Computed values

[SevenNet-l3i5 (machine-learned potential)] ruthenium nickel silicide RuNi3Si4 (#6): shear modulus (VRH average) = 54.75 GPa, Hill-averaged Young's modulus = 148.8 GPa, Poisson's ratio from the Hill-averaged bulk and shear moduli = 0.359, polycrystalline P-wave velocity = 6.246 km/s, transverse elastic wave velocity in the polycrystal = 2.929 km/s, Debye temperature from elastic constants = 421.1 K
[PBE] InGaNAs (#156) (remark: doubtful): shear modulus (VRH average) = 21.44 GPa, Hill-averaged Young's modulus = 58.19 GPa, elastic modulus C11 = 85.75 GPa, elastic modulus C12 = 49.05 GPa, elastic modulus C13 = 56.68 GPa, elastic modulus C33 = 129.0 GPa
[MACE-MPA-0 (machine-learned potential)] intermetallic TiCu (#51) (remark: doubtful: the cell is unstable against strain in DFT): shear modulus (VRH average) = 29.81 GPa, Hill-averaged Young's modulus = 82.62 GPa, Poisson's ratio from the Hill-averaged bulk and shear moduli = 0.386, polycrystalline P-wave velocity = 4.999 km/s, transverse elastic wave velocity in the polycrystal = 2.155 km/s, Debye temperature from elastic constants = 297.9 K; vs observed: Cu0.5Ti0.5 (alloy, amorphous): Debye temperature 326 K (calorimetric, melt-spun ribbon, from low-temperature T^3 term, pulse calorimetry); TiCu (amorphous): Young's modulus 96.7 GPa (293 K), Poisson's ratio 0.36 (293 K)
[PET-MAD-S 1.6 (machine-learned potential)] PdPtSbCd (#156): shear modulus (VRH average) = 25.64 GPa, Hill-averaged Young's modulus = 71.33 GPa, elastic modulus C11 = 129.3 GPa, elastic modulus C12 = 110.1 GPa, elastic modulus C13 = 83.34 GPa, elastic modulus C33 = 173.0 GPa
[PBEsol] yttrium silver zinc phosphide YAgZnP2 (#156), constrained to the LaAgZnP2 lattice: shear modulus (VRH average) = 36.12 GPa, Hill-averaged Young's modulus = 91.60 GPa, elastic modulus C11 = 131.8 GPa, elastic modulus C12 = 34.07 GPa, elastic modulus C13 = 35.96 GPa
[PET-OMat-S+D3(BJ) (machine-learned potential)] Ag2BiAsS4 (#12): shear modulus (VRH average) = 23.95 GPa, Hill-averaged Young's modulus = 64.80 GPa, Poisson's ratio from the Hill-averaged bulk and shear moduli = 0.353, polycrystalline P-wave velocity = 4.012 km/s, transverse elastic wave velocity in the polycrystal = 1.913 km/s, Debye temperature from elastic constants = 236.3 K
[PET-OMat-S+D3(BJ) (machine-learned potential)] ε-InSe (P-6m2): shear modulus (VRH average) = 14.95 GPa, Hill-averaged Young's modulus = 38.30 GPa, elastic modulus C11 = 62.91 GPa, elastic modulus C12 = 23.50 GPa, elastic modulus C13 = 14.44 GPa, elastic modulus C33 = 40.97 GPa
[GFN1-xTB (tight binding)] GaP (F-43m), on the lattice of InP: shear modulus (VRH average) = 28.15 GPa, Hill-averaged Young's modulus = 64.22 GPa, elastic modulus C11 = 62.93 GPa, elastic modulus C12 = 13.19 GPa, elastic modulus C44 = 30.58 GPa, Poisson's ratio from the Hill-averaged bulk and shear moduli = 0.141; vs observed: unstrained GaP (zincblende, F-43m): shear modulus 58 GPa (isotropic polycrystal average), Young's modulus 142.9 GPa (isotropic polycrystal average), Poisson's ratio 0.307
[SevenNet-0 (machine-learned potential)] Y4As3F3 (#10): shear modulus (VRH average) = 21.68 GPa, Hill-averaged Young's modulus = 58.74 GPa
[MACE-MPA-0 (machine-learned potential)] PdCo2Si6 (P-3m1): shear modulus (VRH average) = 51.36 GPa, Hill-averaged Young's modulus = 140.3 GPa, elastic modulus C11 = 249.2 GPa, elastic modulus C12 = 132.9 GPa, elastic modulus C13 = 141.2 GPa, elastic modulus C33 = 246.2 GPa
[PBE] scandium aluminum nitride Sc4AlN5 (#139): shear modulus (VRH average) = 155.3 GPa, Hill-averaged Young's modulus = 370.3 GPa, elastic modulus C11 = 414.6 GPa, elastic modulus C12 = 64.84 GPa, elastic modulus C13 = 117.0 GPa, elastic modulus C33 = 380.1 GPa
[SevenNet-l3i5 (machine-learned potential)] CsCl-type PdMg (Pm-3m): shear modulus (VRH average) = 12.24 GPa, Hill-averaged Young's modulus = 35.25 GPa, elastic modulus C11 = 98.56 GPa, elastic modulus C12 = 96.83 GPa, elastic modulus C44 = 36.75 GPa, Poisson's ratio from the Hill-averaged bulk and shear moduli = 0.440